DFT results

According to r2SCAN+rVV10, a 3-atom Ir cluster on Al(111) (lowest form found, including any reaction with the surface) (remark: this method missed its lab check; it reacts with the surface, and a lower structure may well be missing) has a binding energy per atom against isolated adatoms (positive if bound) of 0.58 eV. According to PBEsol on r2SCAN geometries, an additional strontium atom in the amorphous Si2N2O matrix (q = 0, cell-to-cell mean) (remark: not checked against measurements; a learned potential made the glass; the guest binds to a flaw of the glass in some cells; a lower path may be missing; the glass settles at the lowest site, which raises the barrier) has a barrier to migrate 10 Å from its lowest site of 4.12 eV. According to r²SCAN, Cl hopping between interstitial positions in W2C (P-31m) (remark: not checked against measurements; reaching this path from the most stable site may cost more; by separate channels that join only at a higher energy) has a migration barrier for diffusion within the (001) plane (without zero-point energy) of 1.25 eV and a migration barrier for diffusion within the (001) plane (with zero-point energy) of 1.24 eV. According to HSE06 ΔSCF on r2SCAN geometries, an O atom (neighbours Ga at 1.83 Å (which has 4 O), Zn at 1.93 Å (4 O), Zn at 1.98 Å (5 O); 3.64 Å from the defect) at an O vacancy with one H 4.0 Å away (charge -1; as H on metal; the missing O was bonded to 1 In, 1 Ga and 1 Zn; the metals nearest to the vacant site are Ga at 1.4 Å, In at 1.7 Å, Zn at 2.2 Å, Zn at 3.3 Å and In at 3.5 Å) in amorphous InGaZnO4 (remark: not checked against measurements; a learned potential made the glass; metals trap two of the electrons, and in HSE06 such forms are almost never as stable as charge +1; without the cell's charged background, about 0.2 eV higher per unit of positive charge) has a core-level O 1s binding-energy shift (relative to its element's mean in the defect-free film) of -0.26 eV. According to GGA-PBEsol, O at the coincidence interface of Cu(111) with Mo(110) (one solute atom per 1.11 nm², matched at 10:8 surface cells, rotated by 5.3°, Mo strained by 0.3% and -1.7%) (remark: the same calculation in r2SCAN missed its lab check; an idealized interface, with no sites tried inside the Mo; the conductor would break within itself first) has a Rice-Wang change in the work of separation per solute atom (negative if embrittling) (solute on the Mo fracture surface) of -2.80 eV. At the ωB97X-D3(BJ) level, the reactant complex of the gas-phase protolysis Ru(Me-amd)2(CO)2 + N2H4 → Ru(Me-amd)(NH2NH)(CO)2 + HMe-amd (singlet; HMe-amd: N,N'-dimethylacetamidine, Me-amd: N,N'-dimethylacetamidinate) shows a H-N distance (bond that the reaction forms) of 1.79 Å and a H-N Mayer bond order (bond that the reaction forms) of 0.10. According to optB88-vdW//rev-vdW-DF2, the reaction Ru(C6H6)(chd)* → Ru(cyclo[CH2CHCHCHCHCH])(C6H6)* + H* on Al-terminated RuAl(100) precovered with 16.1 H per nm² (1.61 nm² cell, chd: 1,3-cyclohexadiene) (remark: the same calculation in rev-vdW-DF2 missed its lab check on clean surfaces' barriers; DFT didn't follow the whole path; it binds differently on the clean surface) has an energy of the transition state less that on the clean surface, both relative to the gas of 0.06 eV. According to PBEsol on HSE06 geometries, Ni incorporated on the Si sublattice in 3C-SiC (F-43m) (3C polytype, charge -1, spin 3/2, about Td symmetry, nucleus: C with 4 Si at 1.88 to 1.90 Å, 4.76 Å from the atom with the most spin, mean of 12 alike) has an isotropic ¹³C hyperfine coupling a of 5.00 MHz, an axial ¹³C hyperfine coupling b (A∥ = a + 2b) of 0.88 MHz and a net spin on the atom (in its Voronoi cell) of 0.023 electrons. According to rev-vdW-DF2//r2SCAN+rVV10, the etch step (*Ge)(*GeH)2Ge• + BCl3(g) → (*Ge)(*GeH)2GeCl + BCl2(g) (the dangling bond taking Cl from BCl3) on Ge(110), with one H on each top Ge atom (1.36 nm² cell) (remark: r2SCAN+rVV10 missed its lab check on barriers; semilocal DFT tends to lower or remove radicals' barriers) has an activation barrier (from the adsorbed state) of 1.38 eV, a transition-state energy (relative to the separated reactants) of 1.06 eV and an overall barrier (largest rise from any state to a later one, desorption included) of 1.68 eV. At the ωB97M-V/SMD//B3LYP-D4 level, the initial TS of acidic hydrolytic cleavage of the Si–N bond in SiF3–NHSiH3 (silicon nitride cluster model) by H3O⁺ in aqueous solution (1 further explicit water, etchant at 1 mol/L, associative path; at this point: Si-O forms) shows a Si-N Wiberg bond order (bond to the leaving group) of 0.65, an intrinsic atomic orbital charge on the central Si of 2.12 e, an intrinsic atomic orbital charge on the leaving N of -1.01 e and a Si-O Wiberg bond order (forming bond) of 0.07. At the HSE06 ΔSCF level, an added B atom (bonded to 2 O at 1.36 Å and 1 Si at 2.07 Å; 1.1 Å into the amorphous SiO2 from the interface) at a Si dangling bond (backed by two O and one Si) with B in place of the Si (charge 0; 1.1 Å into the amorphous SiO2 from the interface) in a stack of SiO2 on Si0.75Ge0.25(110) strained to Si (remark: atoms' shifts narrowly missed their lab check; one small model of the interface) shows a core-level B 1s binding energy (from the valence band maximum of Si0.75Ge0.25, calibrated to one measured line) of 191.27 eV. At the LC-ωPBE-D3(BJ)/SMD//B3LYP-D4 level, the aqueous cleavage of the Sn-O bond of Sn(CH3)2(OH)-OSn(OH)2CH3 (a cluster model of a tin-oxo resist) by HF2⁻ (3 further explicit waters, etchant at 1 mol/L, a path on which the metal first binds the new group) (remark: this method missed its lab check; no saddle was found, so a constrained structure stands in for it; includes the metal's uptake of water; the metal may hold too few waters; forms with a further bridge, which can be much lower, were left out) shows a Gibbs energy of the second transition state relative to the separated reactants (Sn-F forms, 25 °C) of -2.6 kJ/mol and a Gibbs energy of the fourth transition state relative to the separated reactants (Sn-O breaks, 25 °C) of -0.4 kJ/mol.